First-principles data

ScAl3N4 (P3m1); GW (G0W0@PBEsol); computed lowest direct bandgap 4.453 eV
Sc4In3N7 (C2/m), +2% uniaxial strain along [010], other dimensions held; PBEsol; computed lowest direct bandgap 1.616 eV
MgHgF4 (Cmmm); HSE06@PBE; computed lowest direct bandgap 4.382 eV
InNbO4 (P-4m2), at 6 GPa; PBE0@PBE; computed lowest direct bandgap 5.120 eV
In2Ga2SSe3 (P3m1), -3% equibiaxial strain in (0001); vdW-DF; computed lowest direct bandgap 1.226 eV
NaSbSeTe, nanosheet, +2.4% uniaxial strain along the shortest lattice vector; HSEsol; computed lowest direct bandgap 0.512 eV
MgZn2Se3 (Imm2), +4.5% strain along [001], no Poisson relaxation; PBEsol; computed lowest direct bandgap 1.389 eV
ScInO3 (Cm); HSE03; computed lowest direct bandgap 3.866 eV
InLaNb2O7 (I-4m2); HSEsol; computed lowest direct bandgap 2.200 eV
Bi3SbTe6, sheet; HSE06@PBE; computed lowest direct bandgap 1.563 eV
HgZnS2 (P3m1); PBEsol+U; computed lowest direct bandgap 0.252 eV
HgF (I4/mmm); HSE06@PBE; computed lowest direct bandgap 3.412 eV
BiGe2SbSe5 (P3m1); LDA (remark: doubtful: the gap is so narrow that the bands may be crossed or inverted); computed lowest direct bandgap 0.130 eV
KSrTiBiO6 (F-43m), keeping the KSrZrBiO6 lattice; PBE (remark: doubtful: the gap is so narrow that the bands may be crossed or inverted); computed lowest direct bandgap 0.103 eV
α-cesium tin triiodide (Pm-3m), +1% strain applied along the [001] axis; HSE06; computed lowest direct bandgap 0.832 eV
RbCaInP2 (P-4m2), +2.4% biaxial strain in the (001) plane; PBEsol+D3(BJ); computed lowest direct bandgap 0.929 eV
Zn2SeTe (R3m); RPBE; computed lowest direct bandgap 0.750 eV [measured: ZnSe0.5Te0.5 (alloy, F-43m): band gap = 2.3 eV]
ScGe2SbTe5 (P3m1); r2SCAN; computed lowest direct bandgap 0.416 eV
Ga3PSb2 (I-4m2), keeping the Ga3AsSb2 lattice; HSE06; computed lowest direct bandgap 0.660 eV
ZrSi2N4 (R3m), +3.6% equibiaxial strain in (0001), other strain components zero; BLYP; computed lowest direct bandgap 2.083 eV
PbCdS2O6 (Pm), on the lattice of PbCdSe2O6; PBEsol; computed lowest direct bandgap 2.878 eV
Mg2ZnO3 (P-3m1), -1.2% strain applied along the [0001] axis; LDA (VWN); computed lowest direct bandgap 3.037 eV
In3GaN4 (Pm); LDA (remark: doubtful: the gap is so narrow that the bands may be crossed or inverted); computed lowest direct bandgap 0.126 eV
TaNbO5 (I4mm); PBE0@PBE; computed lowest direct bandgap 3.810 eV